Simulation summary

HfZrO4 [Pc], Ga on Hf's site next to a vacancy of O, polar orthorhombic phase, Hf and Zr in alternate (001) planes, charge +2, spin 1/2, on the O site with 2 Hf and 1 Zr at a mean 2.11 Å, about C1 symmetry, nucleus: Zr with 7 O at 2.02 to 2.32 Å, 2.32 Å from the atom with the most spin
functional: HSE
remark: the isotropic part is numerically unsure by about 3 MHz; the isotropic part lacks core polarization
isotropic ⁹¹Zr hyperfine coupling a: 9.44 MHz

m-O2Zr, substitutional Ga on the Zr site, charge 0, spin 1/2, about C1 symmetry, nucleus: Zr with 7 O at 2.05 to 2.29 Å, 2.29 Å from the atom with the most spin
functional: HSE
remark: a lower, rearranged state exists; the isotropic part is numerically unsure by about 3 MHz; the isotropic part lacks core polarization
isotropic ⁹¹Zr hyperfine coupling a: 9.11 MHz